Computed values

Formula; Theory; Remark; Result
indium(101) in contact with indium tantalate (010); r²SCAN+rVV10; this method failed a lab check: a work of adhesion's change between two substrates; "interfacial work of separation 0.80 J/m2; min(W_sep, 2γ_metal) 0.80 J/m2; wetting angle θ 57 degrees"
osmium(0001) in contact with dinickel boride (112); r²SCAN+rVV10; -; "interfacial work of separation 4.86 J/m2; min(W_sep, 2γ_metal) 4.86 J/m2; wetting angle θ 71 degrees; interlayer distance at the interface 1.81 angstrom"
CaAg(111)/iron(110) interface; r²SCAN+rVV10; -; "interfacial work of separation 2.51 J/m2; minimum distance across the interface d_min 2.62 angstrom; ΔΦ (CaAg relative to Fe) -1.81 eV"
Pm-3m ZrRu(110) on Pm-3m LaAlO3(110); r²SCAN+rVV10; this method failed a lab check: work of separation; interfacial work of separation 1.94 J/m2
tellurium trioxide (01-12)/sodium bifluoride (01-12) interface; r²SCAN+rVV10; -; "interfacial work of separation 1.42 J/m2; minimum distance across the interface d_min 1.24 angstrom; interfacial dipole 1.89 eV"
CuAl(10-1)/yttrium orthosilicate (11-1) interface; r²SCAN+rVV10; this method failed a lab check: work of separation; interfacial work of separation 1.54 J/m2
Cmcm Sr3Sn2O7(100) on I-4 Cu2ZnSnSe4(100); r²SCAN+rVV10; -; "interfacial work of separation 0.39 J/m2; minimum distance across the interface d_min 1.98 angstrom; interfacial dipole -2.16 eV"
Ca(111) on KBr(001) (rock salt structure); r²SCAN+rVV10; this method failed a lab check: a work of adhesion's change between two substrates; "interfacial work of separation 0.24 J/m2; min(W_sep, 2γ_metal) 0.24 J/m2; wetting angle θ 125 degrees"
orthorhombic barium titanate (010)/lanthanum ferrite (100) interface; r²SCAN+rVV10; -; "interfacial work of separation 2.87 J/m2; minimum distance across the interface d_min 1.93 angstrom; interfacial dipole -0.30 eV"
indium antimonide (110)/Cu2SiSe3(010) interface; r²SCAN+rVV10; -; "interfacial work of separation 0.49 J/m2; minimum distance across the interface d_min 2.60 angstrom; interfacial dipole -0.51 eV"
bcc tungsten(110)/cubic cadmium selenide (110) interface; r²SCAN+rVV10; this method failed a lab check: work of separation; interfacial work of separation 1.85 J/m2
I-42d CuAlS2(103) on I-42d CuGaS2(103), fit 4; r²SCAN+rVV10; -; "interfacial work of separation 2.00 J/m2; closest atomic contact across the interface 2.26 angstrom; interfacial dipole 0.58 eV"
YGe(111)/Pt2Te3(0001) interface; r²SCAN+rVV10; -; "interfacial work of separation 0.89 J/m2; minimum distance across the interface d_min 2.70 angstrom; ΔΦ (YGe relative to Pt2Te3) -0.90 eV"
titanium monosilicide (001)/Cu3Sn(001) interface; r²SCAN+rVV10; -; "interfacial work of separation 2.17 J/m2; minimum distance across the interface d_min 2.21 angstrom; ΔΦ (TiSi relative to Cu3Sn) -0.54 eV"
Fe3Al2Si4(010)/tetragonal barium titanate (110) interface; r²SCAN+rVV10; this method failed a lab check: work of separation; interfacial work of separation 2.10 J/m2
P42/mnm MgF2(110) on P-4m2 AlInAs2(100) [zincblende (110)]; r²SCAN+rVV10; -; "interfacial work of separation 0.43 J/m2; minimum distance across the interface d_min 1.83 angstrom; interfacial dipole 0.24 eV"